DFT results

KNiO6I in P312, no. 149, ε_[0001] = +1.2%, uniaxial by r2SCAN => strong-absorption edge at α = 10 × 10⁴ cm⁻¹ 1.938 eV, reflectance R at λ = 589 nm 30.36 %, refractive index at 589 nm 3.108, imaginary part of the refractive index at 589 nm 0.988, refractive index at 193 nm 1.231, imaginary part of the refractive index at 193 nm 0.622
CdInSbTe in R3m, no. 160 by PBEsol0 => volume per atom 33.8 Å^3/atom
Hf3Co4Al in R-3m by PET-OMat-S (machine-learned potential) => volume per atom 14.8 Å^3/atom
MnCoCdSi in P4mm, no. 99, ε_biax = +3.6% in the (100) plane by WC => D(E) averaged from about 0.2 eV below to about 0.2 eV above EF 0.435 states/eV per atom, mean Fermi speed 3.913 10⁵ m/s, spin polarization P close to the Fermi level -8.71 %, maximum site-projected spin moment 2.599 Bohr magnetons